Simulation summary

| compound | symmetry | method | G-modulus [GPa] | Young's modulus [GPa] |
|---|---|---|---|---|
| ZrHfO | #157 | r2SCAN | 104 | 261 |
| Sc17Ti18N36 | I-4m2 | PBEsol | 185 | 446 |
| Ni28Nb4Ta5 | #12 | r2SCAN | 98 | 258 |
| TcMo2 | #164 | r²SCAN+rVV10 | 126 | 329 |